Calculated properties

NaSn5 [P-421m], Cd substituting for Sn (5-fold site), 5% Cd by DFT-PBEsol (remark: doubtful) -> density of states within about 0.4 eV of the Fermi energy 0.276 states/eV per atom
AgAu$_7$ [Fm$\bar{3}$m], Cu$_{\mathrm{Au}}$ defect (next to 2 Ag and 10 Au), sublattice concentration 1/28 by DFT-PBE -> density of states within about 0.4 eV of the Fermi energy 0.292 states/eV per atom
barium iron niobate [P4/mmm], Sc$_{\mathrm{Ba}}$ defect, sublattice concentration 1/6 by DFT-PBEsol (remark: not the ground state) -> density of states within about 0.4 eV of the Fermi energy 0.266 states/eV per atom, spin polarisation in the vicinity of the Fermi level -47.56 %, cell spin magnetic moment 11.53 μ_B, maximum atom-resolved spin moment 3.256 μ_B
Ti3Zr3N4 [Cm] by PW91 -> density of states within about 0.4 eV of the Fermi energy 0.629 states/eV per atom
AlAs$_2$Ga$_3$N$_2$ [Cmm2], N$_{\mathrm{As}}^{0}$ defect, supercell size: 32 atoms by PBE+D3(BJ) -> density of states within about 0.4 eV of the Fermi energy 0.099 states/eV per atom
B2 PdMn [Pm-3m], Zn substituting for Mn, 1 in 16 by DFT (r2SCAN) -> density of states within about 0.4 eV of the Fermi energy 0.457 states/eV per atom, spin polarisation in the vicinity of the Fermi level -3.13 %, cell spin magnetic moment 4.853 μ_B, maximum atom-resolved spin moment 4.186 μ_B
zirconium trichloride [P6$_3$/mcm], Ti$_{\mathrm{Zr}}$ defect, sublattice concentration 1/6 by DFT (LDA) -> density of states within about 0.4 eV of the Fermi energy 0.314 states/eV per atom, spin polarisation in the vicinity of the Fermi level 25.69 %, cell spin magnetic moment 0.676 μ_B, maximum atom-resolved spin moment 0.521 μ_B
PZnZr [P31m], S$_{\mathrm{P}}$ defect (next to 3 Zn and 6 Zr), sublattice concentration 1/9 by DFT (LDA) -> density of states within about 0.4 eV of the Fermi energy 0.584 states/eV per atom